{"compound": "amorphous SiBCN (hydrogen content 8 at.%, cell composition Si28B24N54C8H10)", "system": "reaction B-C + H2 → B-H + H-C of one molecule with one B-C bond, at one 1.57 Å bond picked as typical, with the attacked B bonded to 2 N and 1 C, and the leaving C to 2 B and 2 Si at angles of 108°, 113° and 114° to the bond, before the molecule comes", "method": "r2SCAN+rVV10", "remark": "the glass is a bond-switching model", "partial charge of the attacked boron from Bader analysis [e]": 2.14, "net Bader charge on the departing C [e]": -2.72}